Simulation summary

Crystal	Space group	System	Functional	Remark	Result
protonolysis reaction Ga(CH3)F2(g) + HF(g) → GaF3(g) + CH4(g)	-	-	CCSD(T)//ωB97X-D3(BJ)	-	enthalpy change from reactants to products at 298 K -53.1 kJ/mol
ZrSiO4	I41/amd	La on Zr's site next to La on Zr's site, charge -1, spin 1/2, about Cs symmetry, nucleus: Zr with 8 O at 2.08 to 2.32 Å, 4.53 Å from the atom with the most spin	DD-PBE0 on HSE06 geometries	the isotropic part lacks core polarization	Zr-91 spin-dipolar hyperfine constant A_dip (A∥ = A_iso + 2A_dip) -2.75 MHz
alpha-quartz SiO2	P3221	F interstitial, net spin moment: 0 μB for charge +1, 1 μB for charge 0, metastable defect configuration for charge 0	HISS	the same atoms are lower as another defect; a lower electronic state was found; such values missed their lab check	E(q = +1, Req of q = 0) − E(q = +1, Req of q = +1) 3.12 eV; Huang–Rhys factor S for relaxation in charge state +1 from the geometry of charge state 0 38; effective phonon energy at charge +1, +1/0 configuration coordinate 80 meV; E(q = 0, Req of q = +1) − E(q = 0, Req of q = 0) 5.14 eV; Huang–Rhys factor S for relaxation in charge state 0 from the geometry of charge state +1 110; effective phonon energy at charge 0, +1/0 configuration coordinate 45 meV
a-In–Ga–Zn–O with cation ratio In:Ga:Zn = 4:1:1	-	O atom (bonded to 3 In; 2.78 Å from the defect) at interstitial H (charge -1; as a hydroxyl; nearest metals In at 2.6 Å, In at 2.6 Å, In at 2.7 Å, Ga at 3.1 Å and In at 3.1 Å)	LAK on r²SCAN geometries	such values missed their lab check; a learned potential made the glass; metals trap two of the electrons, and in HSE06 such forms are almost never as stable as charge +1; includes a lasting rearrangement of the glass	NQCC C_Q for ¹⁷O 4.42 MHz
outward hopping of atomic fluorine at Si-terminated tetragonal MoSi2(112)	-	9.7 F/nm² adlayer (8 per cell), initial state: weakest-bound atom at its most stable site up to 2.15 Å deep, final state: at its most stable surface site, others adsorbed throughout	BEEF-vdW on rescaled rev-vdW-DF2 geometries	not checked against measurements; a whole plane shifted sideways, so it may depend on the slab's size; a lower route may have been missed	effective barrier for the overall process, ZPE not included 0.62 eV
the reaction Al(C2H5)3* → Al(C2H5)2* + C2H5* on Al/Rh-terminated RhAl(110) precovered with 15.8 Rh per nm²	-	1.01 nm² cell	RPBE//rev-vdW-DF2	an adsorbed state may be short-lived; it may split as it lands	activation energy from the adsorbed reactant 0.07 eV
clean rutile TiO2 (110) surface	-	ordered monolayer of the phosphonic acid C11H25O4P (R-PO(OH)2 → RPO3H* + H*, R = 11-hydroxyundecyl, H* on a surface anion), molecular coverage 2.61 nm⁻², 1 per periodic cell	rev-vdW-DF2	this kind of calculation missed its lab check; sensitive to the slab's thickness; such changes were mostly too negative	work function change upon coating (vacuum level shift, no band bending) -0.43 eV
Ru(cymene)(chd) adsorbed on Ru(10-15) precovered with 0.6 cymene per nm²	-	1.69 nm² cell, chd: 1,3-cyclohexadiene, cymene: p-cymene	RPBE//rev-vdW-DF2	the same calculation in rev-vdW-DF2 missed its lab check on clean surfaces; an adsorbate's ring lies on the surface, and has nearly left its metal; it may split as it lands; the search may have missed a lower arrangement of the layer	ΔE_ads (negative for stable adsorption) -0.91 eV; ΔE_ads relative to the clean surface (positive = weaker adsorption) 1.14 eV